| Compound | Symmetry | Method | Result |
|---|---|---|---|
| ordered CsGe0.5Si0.5Te2 | Fddd | r2SCAN+rVV10 | enthalpy of formation -0.58 eV per atom |
| CoLa8Pd2Rh | P2/m | DFT (r2SCAN) | electron occupation of the 5d subshell per lanthanum atom 2.2; DOS-weighted average of E − EF over occupied La 5d states -1.56 eV; electron occupation of the 4f subshell per lanthanum atom 0.2; DOS-weighted average of E − EF over occupied La 4f states -1.82 eV; electron occupation of the 3d subshell per cobalt atom 7.9; DOS-weighted average of E − EF over occupied Co 3d states -1.80 eV |